DFT results

Compound & Space group & Case & Method & Remark & Result \\
\hline
Ca2Ge & Pnma & holes & HSE06+SOC & - & S (600 K, doping 1e+18 cm⁻³) 525 uV/K; S (600 K, doping 1e+19 cm⁻³) 330 uV/K; S (600 K, doping 1e+20 cm⁻³) 151 uV/K; S (600 K, doping 1e+21 cm⁻³) 40 uV/K \\
RbLiZn2O3 & P42/mnm & free carriers (electrons) & HSE06+SOC & - & S (600 K, doping 1e+18 cm⁻³) -447 uV/K; S (600 K, doping 1e+19 cm⁻³) -253 uV/K; S (600 K, doping 1e+20 cm⁻³) -94 uV/K \\
K3MnCrO8 & R3m & holes in the valence band & r2SCAN+SOC & The undoped crystal's own electrons and holes change the coefficient by 10 μV/K or more up to 10¹⁹ per cm³ at 900 K, and the second set's often at heavier doping and lower temperature too. Those values hang on the gap, and on giving electrons and holes the same relaxation time. r2SCAN usually makes a gap too narrow. HSE06 gives these bands a gap of 2.05 eV & S (300 K, doping 1e+18 cm⁻³) 666 uV/K; S (300 K, doping 1e+19 cm⁻³) 467 uV/K; S (300 K, doping 1e+20 cm⁻³) 272 uV/K; S (300 K, doping 1e+21 cm⁻³) 113 uV/K \\
antarcticite (CaCl2·6H2O) & - & free carriers (electrons) & HSE06+SOC & - & S (300 K, doping 1e+18 cm⁻³) -393 uV/K; S (300 K, doping 1e+19 cm⁻³) -203 uV/K; S (300 K, doping 1e+20 cm⁻³) -64 uV/K \\